| compound | case | method | remark | result |
|---|---|---|---|---|
| gaseous SeHI⁺ | doublet, cation of: hydridoiodoselenium | ωB97X-D3(BJ) | - | zero-point energy 0.219 eV |
| the reaction N2H4* → NH2NH* + H* on Mo(110) precovered with 10.7 F per nm² | 1.12 nm² cell | rev-vdW-DF2 | this method missed its lab check on clean surfaces' barriers; the layer has a lower arrangement that the search missed; the layer rearranges into a higher form than its reference, and a lower one may exist | activation barrier from the adsorbed reactant 1.10 eV; reverse activation barrier from the separately adsorbed products 1.76 eV; energy of the transition state less that on the clean surface, both relative to the gas 0.08 eV |
| low-density a-InGaZnO4 model with ρ = 5.24 g·cm⁻³ | O atom (bonded to 2 In, 1 Ga and 1 Zn at 1.91 to 2.25 Å), no defects, quench #6 | r²SCAN with semicore states | such values missed their lab check; a learned potential made the glass | quadrupole coupling C_Q of ¹⁷O 2.45 MHz |
| the reaction COOH* → CO2* + H* on W(110) | - | rev-vdW-DF2 | this method missed its lab check | activation barrier from the adsorbed reactant 0.70 eV |
| monoclinic P21/c ZrO2 doped with 3.12% Sn on the cation sites | zero pressure, one Zr31SnO64 SQS | r²SCAN+rVV10 | not checked against measurements | mean optical permittivity 4.88 |
| pristine Pt(111) | one impact of a neutral 6.8 eV Xe atom, 45° off-normal incidence, aimed along a line 0.89 Å from one top-layer Pt atom and 1.11 Å from another, substrate temperature 0 K | r²SCAN molecular dynamics | not checked against measurements; one trajectory, not a mean | kinetic energy of the reflected Xe 3.38 eV; share of its energy that the reflected Xe keeps 49.7 %; exit angle of the reflected Xe (from the normal) 47 degrees; scattering angle of the reflected Xe (from its incident direction) 88 degrees |
| gas-phase protonolysis TS for SiF4 + HCl → SiClF3 + HF | singlet-state reaction | ωB97X-D3(BJ) | - | H-F distance (forming bond) 1.25 Å; H-F Mayer bond order (forming bond) 0.32 |
| hafnium interstitial near the interface between monoclinic HfO2(001) and amorphous SiO2 | z = 1.1 Å into a-SiO2 (z = 0 at interface 2), nearest bonded atoms 5 O at q = +4 and 6 O at q = -2 | r²SCAN | one site in one model; includes a wider rearrangement of the stack; the defect moves or rebonds away from this site; the same calculation in HSE06 missed its lab check | transition level above valence band of monoclinic HfO2 (+2/0) 3.33 eV |
| amorphous Si3N4 surface with 4.3 NH2 nm⁻² and 4.3 NH nm⁻² | reaction [C2H3O2]* + Mo(cht)(CO)3 → [C2H3O2]Mo(cht)(CO)2* + CO (Mo(cht)(CO)3 = tricarbonyl(cycloheptatriene)molybdenum) at a full inhibitor layer of acetic acid (bound by AcOH + NH2* → C2H3O2* + NH3; 4.3 per nm²), less one molecule per cell,, lateral cell area: 1.16 nm² | ωB97M-V//r²SCAN+rVV10 | not checked against measurements; an unconfirmed saddle; its edge-sharing tetrahedra may be unusually reactive; one patch of a glass that a learned potential made; the slab has a lower form | transition-state energy (relative to the separated reactants) 0.53 eV; activation barrier (from the adsorbed state) 1.48 eV |
| gallium zinc oxide (amorphous, 1 Ga per 5 Zn) | Zn atom (bonded to 4 O; 3.79 Å from the defect) at an O vacancy (charge 0; the missing O was bonded to 4 Zn; nearest metals Zn at 1.4 Å, Zn at 1.9 Å, Zn at 1.9 Å, Ga at 3.3 Å and Zn at 3.5 Å) | r²SCAN | not checked against measurements; a learned potential made the glass; with the core hole its sign may differ | initial-state Zn 1s binding-energy shift (relative to its element's mean in the defect-free film) -0.06 eV; initial-state Zn 1s binding-energy shift (relative to the same atom without the defect) -0.19 eV |
| the gas-phase dissociation Mo(SiH3)F5 → Mo(SiH3)F4 + F | - | PBE0-D3(BJ)//ωB97X-D3(BJ) | not checked against measurements | bond dissociation energy at 0 K 3.43 eV |
| dissociation of gaseous IrBr(CO)2 into IrBr(CO) and CO | - | PBE0-D3(BJ)//ωB97X-D3(BJ) | not checked against measurements; includes a large, rough spin-orbit shift | bond dissociation energy at 0 K 2.68 eV |